{"formula": "gaseous BBr2I⁻", "case": "doublet, anion of: dibromoiodoborane", "xc": "ωB97X-D3(BJ)", "zero-point vibrational energy (ZPVE) [eV]": 0.126}
{"formula": "(0001) surface of β-Si₃N₄ with NH₂ and NH coverages of 6.0 and 6.0 nm⁻²", "case": "Si atom (in Cl2Si; bonded to 2 Cl, and to 2 N of the surface) of the adsorbed product of the step N-H* + N-SiCl3* → (N)2SiCl2* + HCl (earlier: SiCl4 binds at N-H and loses Cl as HCl), adsorbed at an areal density of 0.67/nm²", "xc": "HSE06 ΔSCF on r²SCAN+rVV10 geometries", "remark": "not checked against measurements; the product may have lower forms", "Si 2p3/2 CLS relative to Si coordinated to 4 Cl in an isolated SiCl₄ molecule [eV]": -3.80}
{"formula": "H-covered Si(001)-2×1, with one Sb atom just under the site", "case": "reaction H* + H* → H2(g) (recombinative desorption) at neighbouring atoms of two dimers in one row (Si-H and Si-H), 2.36 nm² cell", "xc": "transition-state theory on HSE06-D3(BJ)//r²SCAN+rVV10", "remark": "r2SCAN+rVV10 missed its lab check on barriers; its electronic state is in doubt", "decadic logarithm of the kinetic constant for passing over the barrier, k in s⁻¹, at 400 °C": 2.7, "decadic logarithm of the kinetic constant for passing over the barrier, k in s⁻¹, at 600 °C": 5.2, "decadic logarithm of the kinetic constant for passing over the barrier, k in s⁻¹, at 800 °C": 6.7, "decadic logarithm of the kinetic constant for passing over the barrier, k in s⁻¹, at 1000 °C": 7.8}
{"formula": "amorphous SiCN:H dielectric whose H atomic fraction is 21% (represented by Si₄₆N₃₂C₂₆H₂₈)", "case": "reaction Si-H + H2O → Si-OH + H2 of one molecule with one Si-H bond, at one 1.49 Å Si–H bond selected for a low transition-state energy, attacked Si coordinated by 1 H, 1 N and 2 C, leaving H by 1 Si", "xc": "r²SCAN+rVV10", "remark": "this method missed its lab check on reaction energies; the glass is a bond-switching model; this glass's gap and easiest reactions may be those of defects", "ΔE_rxn (vs. free molecule + empty glass, by-product removed to the gas phase, negative = favourable) [eV]": -1.06}
{"formula": "Si₃₀C₁₀O₅₅H₃₀ model of organosilicate glass (SiCOH) with a methyl-to-silicon ratio of 1:3", "case": "one He atom, lowest-energy site in one cell, centered 2.74 Å from the nearest atom of the pristine glass, shortest contact He–H 2.76 Å", "xc": "PBE0-D3(BJ) on r²SCAN+rVV10 geometries", "remark": "not checked against measurements; the glass is a bond-switching model", "dissolution energy (referenced to the free gas, negative if favorable) [eV]": -0.05}
{"formula": "Ca₇Tl₃N₂", "sg": "Cmmm", "case": "r²SCAN geometry, c < a < b setting", "xc": "LAK", "G/A (ballistic) across (001) [×10¹⁵ S/m²]": 0.394, "G/A (ballistic) across (100) [×10¹⁵ S/m²]": 0.251, "G/A (ballistic) across (010) [×10¹⁵ S/m²]": 0.142, "G/A (ballistic) across (110) [×10¹⁵ S/m²]": 0.254, "G/A (ballistic) across (101) [×10¹⁵ S/m²]": 0.399, "G/A (ballistic) across (011) [×10¹⁵ S/m²]": 0.396}
{"formula": "gas-phase dissociation GaMeEt → GaMe + C2H5", "xc": "PBE0-D3(BJ)//ωB97X-D3(BJ)", "remark": "not checked against measurements", "bond strength (BDE, 0 K) [eV]": 1.23}
{"formula": "gas-phase reaction Al(EtCp)Cl2 → Al(EtCp)Cl + Cl", "xc": "a collision-limit estimate on ωB97M-V//PBE0-D3(BJ) with Lindemann falloff", "remark": "not checked against measurements", "upper bound on the rate constant as log10(k/s⁻¹), 300 °C, 100 Pa N₂": -26.8}
{"formula": "IGZO", "sg": "P2/m", "case": "S substituting for O, Ga and Zn ordered in rows, charge +1, spin 1/2, on the O site with 2 Ga and 2 Zn at a mean 2.03 Å, about Cs symmetry, nucleus: Ga with 3 O at 1.82 to 1.89 Å and 1 S at 2.25 Å, 2.25 Å from the atom with the most spin, mean of 2 alike", "xc": "r²SCAN on HSE06 geometries", "remark": "this charge is never the stable one; the sign means little, as η is near 1", "⁶⁹Ga quadrupolar coupling constant C_Q [MHz]": -26.7}
{"formula": "Laves phase CsBi₂", "sg": "Fd-3m", "case": "DFT-r2SCAN optimised crystal structure", "xc": "PBEsol", "remark": "without dispersion, so weakly bound layers or chains may lie too far apart", "Fermi velocity averaged over the Fermi surface [×10⁵ m/s]": 10.2}
{"formula": "amorphous SiO₂ surface bearing 4.1 OH groups per nm²", "case": "reaction O-H* + RuO4 → O-RuO3(OH)* at a full inhibitor layer of octylphosphonic acid (bound by OctPO3H2 + OH* → PC8H18O3* + H2O; 4.1 per nm²), less one molecule per cell,, 1.45 nm² supercell, gas pressure 10 Pa", "xc": "transition-state theory on r²SCAN+rVV10", "remark": "not checked against measurements; an unconfirmed saddle; one patch of a glass that a learned potential made; the reference layer relaxed to a lower form; the slab has a lower form; with estimated vibrations", "base-10 logarithm of the Arrhenius A factor for reaction from the adsorbed precursor state in s⁻¹ at 250 °C": 11.2, "log k (base 10, k in s⁻¹) for the surface reaction from the adsorbed state at 250 °C": -1.2}
{"formula": "α-Al2O3", "sg": "R-3c", "case": "interstitial C, charge 0, C1 symmetry", "xc": "HSE06 at r²SCAN's lattice", "C–O bond length at the defect [Å]": 1.296}
{"formula": "IrAl", "sg": "Pm-3m", "case": "Al vacancy at the antiphase boundary on (110), displacement vector 1/2[1-11], after lateral displacement from the ideal structure", "xc": "RPBE on r²SCAN geometries", "remark": "not checked against measurements; the reference site may not be converged", "E_seg at the site nearest the fault plane, negative for binding [eV]": 1.583, "minimum segregation energy among sites near the fault, negative if attractive [eV]": 0.616}
{"formula": "aqueous conversion of [Fe(NO2)(H2O)5]²⁺ (pentagonal bipyramidal, sextet, ligand bound by 2 O) to [Fe(NO2)(H2O)4]²⁺ (octahedral, sextet, ligand bound by 2 O)", "case": "balanced by liquid water; ligand, in any protonation state: nitrite", "xc": "ωB97M-V/SMD//B3LYP-D4 with no outer waters", "remark": "not checked against measurements", "ΔG° at 25 °C [kJ mol⁻¹]": 18.2}
{"formula": "aminated monoclinic HfO2(001), with 3.8 bridging NH2 and 3.8 bridging OH per nm²", "case": "O atom (in ClMoO2; bonded to Mo, and to Hf of the surface) of the adsorbed product of the step N-H* + MoO2Cl2 → N-MoO2Cl* + HCl, coverage 0.95 per nm²", "xc": "PBEsol ΔSCF on r²SCAN+rVV10 geometries", "remark": "not checked against measurements; the surface is metastable, as it has a lower form; the product may have lower forms", "O 1s binding energy minus that of O bonded to Mo in gaseous MoO₂Cl₂ [eV]": -3.60}
{"formula": "Pt_3 cluster on monolayer MoS₂", "case": "most stable cluster geometry obtained, surface reaction not included", "xc": "rev-vdW-DF2", "remark": "the same calculation in r2SCAN+rVV10 missed its lab check; the program warned about an electronic state", "per-atom atomisation energy of the adsorbed cluster into gas-phase atoms, leaving the clean slab [eV]": 3.62}